HfTiMn2 [Fm-3m] was studied in r2SCAN, where its volume magnetization μ0M equals 0.64 T and its spin polarization ratio at the Fermi level equals -58 %. HgNi2Br6 [#162] was studied in r2SCAN+U+rVV10, where its average electron effective mass equals 20.00 m0. Within r2SCAN, Mg2CdO2(SO4) [#2] is found to have an E_form of -2.08 eV atom⁻¹. ZrCo2Ni4 [#139] was studied in r2SCAN, where its elastic constant C11 equals 285 GPa, its elastic constant C12 equals 177 GPa, its elastic constant C13 equals 117 GPa, its elastic constant C33 equals 359 GPa, its elastic constant C44 equals 70.9 GPa and its elastic constant C66 equals 87.6 GPa. Pb5SnBr12 [#12] was studied in r2SCAN+rVV10, where its mean Pb Bader volume equals 25.4 Å3, its mean Sn Bader volume equals 23.7 Å3 and its mean Br Bader volume equals 39.2 Å3. Sc2WC2 [#15] was studied in r2SCAN, where its ρ × λ (worst axis) equals 23.8 ×10⁻¹⁶ Ω m². C4H5N [#62] was studied in r2SCAN+SOC, where its spin splitting ΔEVB equals 0.00 meV, its k-linear spin-splitting coefficient of the valence band equals 0.00 eV Å, its conduction-band spin splitting equals 0.00 meV and its conduction-band spin-splitting constant α equals 0.00 eV Å. Within r2SCAN+rVV10, RbPbBr2Cl [#140] is found to have an occupation n_4p per Rb atom of 6.0, a band center ε_4p − E_VBM of occupied Rb states of -10.66 eV, an occupation n_6s per Pb atom of 2.0, a band center ε_6s − E_VBM of occupied Pb states of -6.97 eV, an occupation n_6p per Pb atom of 1.4 and an occupation n_4p per Br atom of 5.5.